Computed values

Q: What does r²SCAN give for a (110) slab of Sc2HfIn3 (P4/mmm) (d_slab = 8.9 Å)?
A: The DOS within ~0.2 eV of E_F is 0.863 states/eV per atom.

Q: What does HSE give for the (10-10) surface of Mg3Pd2Ag3 (P-62m) (18.8 Å film)?
A: The DOS within ~0.2 eV of E_F is 0.283 states/eV per atom.

Q: What does HSE give for the (100) surface of Ta5Ga3 (I4/mcm) (10.2 Å film)?
A: The DOS within ~0.2 eV of E_F is 0.524 states/eV per atom.

Task: estimate the rev-vdW-DF2 result for a (001) slab of BaIn3Bi2 (C2/m) (d_slab = 7.9 Å) (remark: doubtful).
Answer: DOS within ~0.2 eV of E_F 0.383 states/eV per atom